Simulation summary

Q: What does PBEsol give for a (010)-oriented film of iron zirconium silicide (Fe2Zr3Si4) (thickness: approx. 8 Å, indexing: ordered cell, substitution: Cu for outermost Fe)?
A: The work function is 4.47 eV.

Q: What does PBEsol give for the (001) face of Pt-In compound Pt4In [Imma, no. 74] (13.9 Å slab)?
A: The work function is 4.79 eV.

Task: estimate the WC result for a (0001)-oriented film of gold antimonide (Au3Sb2) (thickness ≈ 8 Å, Pt substituted for the outermost Au).
Answer: work function 4.79 eV

Q: What does TM give for the (0001) surface of HfPd3 [R-3m] (4.6 Å film)?
A: The work function is 4.81 eV.

Q: What does r2SCAN give for the (10-10) face of Nb-Mo-Co compound NbMoCo4 [P-3m1, no. 164] (4.0 Å slab) (remark: doubtful)?
A: The work function is 4.17 eV.

Task: estimate the r2SCAN result for the (10-10) face of La-Ag-Zn compound LaAg2Zn [R-3m, no. 166] (7.9 Å slab) (remark: doubtful: the cells may differ in a second way, such as a distortion that only some of them made, so their differences needn't come from the stated change).
Answer: work function 3.27 eV

Task: estimate the PBEsol+D3 result for the (311) face of purple gold (AuAl2) (16.3 Å slab).
Answer: work function 4.55 eV

Q: What does r2SCAN give for the (001) surface of CaTcF6 [Fm-3m] (8.3 Å film)?
A: The work function is 5.63 eV.

Task: estimate the PBEsol result for a (11-20) film of BaMoF6 (about 11 Å thick (on the ordered crystal's own axes), with H for the outermost F).
Answer: work function 4.99 eV

Task: estimate the HSE03 result for the (100) face of Ta-Co-Al compound TaCo2Al5 [I4/mmm, no. 139] (3.9 Å slab) (remark: doubtful).
Answer: work function 4.40 eV

Q: What does PBEsol give for the (001) face of Ti-V compound TiV3 [Cmcm, no. 63] (8.4 Å slab)?
A: The work function is 4.59 eV.

Task: estimate the HSE03 result for the (11-20) face of Ir-Co-Ni compound IrCo2Ni [P-6m2, no. 187] (7.8 Å slab).
Answer: work function 4.29 eV

Task: estimate the LDA result for the (100) face of calcium palladium antimonide (CaPd2Sb) [Pnma, no. 62] (11.3 Å slab).
Answer: work function 4.42 eV

Task: estimate the SCAN+rVV10 result for the (10-11) surface of Ti3Nb2Al2 [R-3m] (7.6 Å film).
Answer: work function 3.72 eV

Task: estimate the r2SCAN result for the (101) surface of Pd2AgCu3 [P4/mmm] (11.4 Å film).
Answer: work function 4.53 eV

Task: estimate the PBEsol result for the (0001) face of D019 AlLa3 (13.4 Å slab).
Answer: work function 3.24 eV

Q: What does WC give for the (010) face of NiSbAs [Pmn21, no. 31] (9.8 Å slab)?
A: The work function is 4.53 eV.

Q: What does r2SCAN give for the (110) face of V-Cr-Mn compound VCr2Mn [F-43m, no. 216] (4.0 Å slab) (remark: doubtful: the cells may be in different spin or electronic states, so their differences needn't come from the stated change)?
A: The work function is 4.40 eV.

Q: What does r²SCAN+SOC give for the (10-10) face of Y3CBi [P63/mmc, no. 194] (17.5 Å slab)?
A: The work function is 3.45 eV.

Q: What does HSE06 give for the (100) face of titanium ruthenium silicide (Ti2RuSi2) [P4/mbm, no. 127] (12.3 Å slab)?
A: The work function is 4.37 eV.

Q: What does HSE06 give for the (10-10) face of Lu-Rh-Sn compound LuRhSn [P-62m, no. 189] (6.5 Å slab)?
A: The work function is 3.72 eV.

Q: What does HSE06 give for the (110) face of Y-Ag-Al compound YAg2Al [Fm-3m, no. 225] (9.5 Å slab)?
A: The work function is 3.58 eV.

Q: What does HISS give for the (100) face of Ag-Cu compound Ag2Cu3 [P4/mmm, no. 123] (6.9 Å slab)?
A: The work function is 4.08 eV.

Task: estimate the LDA result for the (001) surface of MnNi2 [I41/amd] (21.5 Å film).
Answer: work function 4.89 eV